r2SCAN predicts that Al2CsCuSe4 [Ima2] has a cell volume per atom of 31.7 A^3/atom. r2SCAN predicts that the (210) Ir3Si4 surface [Pnma] has a surface energy σ of 1.52 J m⁻². PBEsol predicts that Sc2Te3 [P21/m] has a mass density of 5.45 g/cm³, an E_compound − E_competing phases of 27 meV per atom and an electronic density of states at the Fermi level N(EF) of 0.07 per eV per atom. Experimentally, Sc2Te3 (hexagonal) has a density of 5.29 g/cm³ (298 K). r2SCAN predicts that AlCuMgO3 [R3m] has a calculated bandgap of 1.95 eV. r2SCAN gives Sr3Y8CuF32 [P1] a cell volume per atom of 13.1 A^3/atom. r²SCAN+rVV10 gives BaLa2Se4 [I-42d] a bulk modulus B of 58 GPa. r2SCAN predicts that Al2As3BeCuGeS2 [C222] has a mass density of 4.09 g/cm³ and a cohesive energy of the solid of 3.91 eV atom⁻¹. HSE06 predicts that Na2Mo6Se3S3 [P31m] has a calculated bandgap of 0.00 eV. r2SCAN gives N3TaTh [R3c] a shear modulus of 84 GPa and a Young's modulus of 221 GPa. HSEsol gives AgBi16Lu15O48 [P1] a calculated fundamental gap including spin–orbit effects of 2.09 eV, a mass density of 9.47 g/cm³ and an E_compound − E_competing phases of 60 meV per atom. r²SCAN+D4 predicts that As3SbSi3 [C2/m] has an enthalpy of formation of -0.08 eV atom⁻¹. HSE06 gives F2Mg7O6 [P-3m1] a calculated bandgap of 6.62 eV. r2SCAN gives the (11-20) surface of Nb3GaSi5 [P3121] a surface energy σ of 2.10 J m⁻². r2SCAN gives CHf2Mg4 [P-3m1] a calculated bandgap of 0.00 eV. r2SCAN predicts that GeN3Sc3 [P4/mmm] has a shear modulus of 40 GPa and a Young's modulus of 109 GPa. r²SCAN+rVV10 predicts that the (001) CaPb2S3 surface [Immm] has a surface energy σ of 0.45 J m⁻². the study of doping limits (r²SCAN, against HSE06's band edges) gives ZnGaGeN3 [Cc] a Fermi-level limit for hole doping, measured upward from the top of the valence band of 1.81 eV, an n-type doping limit below the CBM of 0.56 eV and a min(n-type doping limit below CBM, p-type doping limit above VBM) of 0.56 eV. HSE06 predicts that a neutral oxygen vacancy defect in Li2Mg3O6Zr [C2/m] (under oxygen-rich conditions) has an energy of formation of 6.88 eV. r2SCAN predicts that AcGaNi [P4/nmm] has a cell volume per atom of 23.3 A^3/atom. r2SCAN gives Hf4O2N3 [R-3m] a net magnetization of 0.00 μB per atom. HSE06 with spin-orbit coupling where it matters, at 300 K predicts that Mg2TeS [P-4m2] has a density of states effective mass of holes calculated with the HSE06 hybrid functional of 0.76 m_0. r²SCAN+rVV10 gives Hg2P2Se6 [C2/m] a mass density of 5.73 g/cm³, an E_compound − E_competing phases of 12 meV per atom and a cohesive energy of the solid of 2.64 eV atom⁻¹. In the lab, Hg2P2Se6 (monoclinic, C2/c) shows a density of 6.15 g/cm³ (calculated from X-ray cell). r²SCAN+rVV10 predicts that Be3Ca4F12O4Se [P-4m2] has a cell volume per atom of 12.3 A^3/atom. r2SCAN gives the (02-21) CoNi4Te8 surface [P-3m1] (spin-paired calculation) a WF of 4.93 eV. r2SCAN gives MnSb2Ti3 [P4/nmm] a bulk modulus B of 88 GPa. r²SCAN+U gives a neutral Ni vacancy in Ni19FeO20 [P-1] (Ni-rich) an energy of formation of 0.57 eV. HSE06 predicts that MgO4Sc2 [Fd-3m] has a calculated bandgap of 5.75 eV. r²SCAN+rVV10 gives Al5LiMg2Te10 [I-4] a mass density of 4.26 g/cm³, an E_compound − E_competing phases of 7 meV per atom and a cohesive energy of the solid of 3.43 eV atom⁻¹. HSEsol gives B2MgSe4 [I-4] a calculated minimum direct band gap of 3.41 eV, a calculated fundamental gap including spin–orbit effects of 3.34 eV, a mass density of 4.51 g/cm³ and an E_compound − E_competing phases of 58 meV per atom. r2SCAN predicts that Ga3N7O19 [R3] has a shear modulus of 4 GPa and a Young's modulus of 12 GPa. r2SCAN gives BMg2N3Zn [P63/mmc] a net magnetization of 0.00 μB per atom. r2SCAN predicts that ZnBe3Te4 [P63mc] has a cell volume per atom of 24.1 A^3/atom.